DFT results

Formula	Space group	System	Functional	Remark	Result
tetragonal Ru2Ir9Co	No. 123	-	r2SCAN	-	cell length a 3.823 Å; cell length c 11.45 Å; density 19.75 g/cm^3; ⟨dNN⟩ 2.688 Å; min. Co–1NN distance 2.689 Å; longest Co–neighbour distance in the first coordination sphere 2.703 Å
orthorhombic Ca2Ga6SiGe	No. 38	-	SCAN	-	average DOS within approximately ±0.2 eV of the Fermi level 0.236 states/eV per atom
CaAl2Sb2	R-3m	-	PBEsol	-	E_form -0.4 eV atom⁻¹
tetragonal Nb5W	No. 123	-	MACE-MPA-0 (machine-learned potential)	-	E_form 0.0 eV atom⁻¹
phi-AgIn2	-	uniaxial [001] strain of +1.5%	r²SCAN+SOC	doubtful: the k-mesh, or the interpolation on it, may be too coarse	strain energy 0.813 meV per atom; σ (uniaxial, tension positive) 0.958 GPa
monoclinic Hf2Zr2Se7Te	No. 8	at 6 gigapascals	r²SCAN+D3(BJ)	-	average DOS within approximately ±0.4 eV of the Fermi level 0.145 states/eV per atom
Ti2FePtCo2Al2	P-4m2	-	SevenNet-l3i5 (machine-learned potential)	-	shear modulus (VRH average) 51.83 GPa; Hill Young's modulus EH 142.1 GPa; C11 262.1 GPa; C12 113.2 GPa; C13 163.7 GPa; C33 249.4 GPa
orthorhombic MgPb3Se2Te2	No. 35	-	TASK	-	calculated VBM–CBM gap 1.5 eV